compound, symmetry, system, functional, remark, defect formation enthalpy ΔH_f [eV]
trigonal NbMo2S3Se3, "P3m1, #156", "neutral Mo-on-Nb antisite defect, relative to the pure elements, supercell of 36 atoms", SCAN, doubtful: it includes the strain energy of another functional's geometry, 0.38
TaV2 Laves phase, "Fd-3m, #227", "neutral vacant vanadium site, 24-atom cell, V-rich growth conditions", MACE-MPA-0 (machine-learned potential), -, 2.84
1T-PtSe2, P-3m1, "neutral Pt vacancy, under +1.5% of biaxial strain in the (0001) plane, 27-atom cell, Pt-rich", PBE+D3(BJ), -, 2.15
monoclinic GaAlN2, "Cm, #8", "neutral Ga-on-Al antisite defect (site 3 of 3), relative to the pure elements, supercell of 48 atoms", MACE-MPA-0 (machine-learned potential), -, 1.84